DFT results

WC predicts that rhombohedral V<sub>2</sub>ZnN [R-3m, No. 166] has a density of states within about 0.4 eV of the Fermi level of 0.696 states/eV per atom.
r2SCAN gives Al substituting for Ge (Al<sub>Ge</sub>) in trigonal Sr<sub>3</sub>Ga<sub>3</sub>Ge<sub>2</sub>TaO<sub>14</sub> [P321, No. 150] (substituted fraction x = 1/4) a net spin moment of the cell of 1 μB and a largest spin moment on one atom of 0.425 μB.
r2SCAN gives a (11-20)-oriented hexagonal Nb<sub>4</sub>InC<sub>2</sub>P surface [P-6m2, No. 187] (8.0 Å thin film) a mean distance to the nearest neighbour of 2.283 Å, a distance between the film's outermost nuclei of 7.075 Å and a shortest distance between two atoms of 2.048 Å.
PBEsol gives a (100)-oriented tetragonal HfTaC<sub>2</sub> surface [P4/nmm, No. 129] (8.0 Å thin film) a work function of 3.80 eV.
SCAN predicts that monoclinic Na<sub>5</sub>AuCl<sub>4</sub> [C2/m, No. 12] (remark: doubtful: it includes the strain energy of another functional's geometry) has a formation energy of -1.70 eV/atom.
r2SCAN predicts that a neutral Rh monovacancy (V<sub>Rh</sub>) in tetragonal RhHg<sub>2</sub> [P4/mmm, No. 123] (24-atom host supercell, Rh-rich regime) has a formation energy of 0.63 eV.
HSE03 gives Cd substituting for Mg (Cd<sub>Mg</sub>) (14-fold site) in hexagonal Mg<sub>4</sub>Zn<sub>3</sub> [P6/mmm, No. 191] (substituted fraction x = 1/24) a density of states within about 0.4 eV of the Fermi level of 0.283 states/eV per atom.
r2SCAN+D3(BJ) gives rhombohedral Sb<sub>2</sub>Se<sub>2</sub>Te [R-3m, No. 166] a lattice constant a of 4.113 Å and a lattice constant c of 29.74 Å. Experiment gives Sb2Se2Te (R-3m) a = 4.105 Å (tetradymite type).
vdW-DF3-opt1 predicts that orthorhombic Rh<sub>2</sub>AgZn<sub>3</sub> [Cmmm, No. 65] has a density of states within about 0.4 eV of the Fermi level of 0.240 states/eV per atom.
PBEsol predicts that tetragonal ZnCuO<sub>2</sub> [P4/mmm, No. 123] has a calculated band gap of 0.00 eV.
r2SCAN predicts that MnNiCu2 [I4/mmm] has a density of states within about 0.4 eV of the Fermi level of 0.420 states/eV per atom, a spin polarisation near the Fermi level of -21.98 % and a largest spin moment on one atom of 3.828 μB.
HSE06 gives a (0001)-oriented trigonal Pt<sub>2</sub>AuAg<sub>3</sub> surface [P-3m1, No. 164] (21.2 Å thin film) a calculated band gap of 0.00 eV.
PBEsol gives Sn substituting for Ga (Sn<sub>Ga</sub>) (site 2 of 2) in monoclinic Sc<sub>3</sub>In<sub>3</sub>Ga<sub>2</sub>N<sub>8</sub> [P2/m, No. 10] (substituted fraction x = 1/4) a substitution energy of 1.34 eV.
EAM (force field) gives the (11-20) surface of Co4NiCu2 [R-3m] (4.9 Å film) a surface energy of 2.07 J/m2.
LDA predicts that the (110) surface of MgTaRuIr [F-43m] (6.6 Å film) (remark: doubtful: it includes the strain energy of another functional's geometry) has a surface energy of 2.82 J/m2.
HISS gives a (11-20)-oriented trigonal Y<sub>2</sub>SSeH<sub>2</sub> surface [P-3m1, No. 164] (9.4 Å thin film) an electron affinity of 2.49 eV.